Crystal & Case & Method & Remark & Shortest interfacial O-Ru bond, adsorbate O to substrate Ru [Å] & Largest adsorption-induced change in O-O bond length [Å] \\
\hline
O2 adsorbed on bare Ru(10-10) & coverage 1.09 per nm², intact & r²SCAN+rVV10 & at best metastable, as a reacted form is lower in r2SCAN+rVV10 & 2.13 & 0.223 \\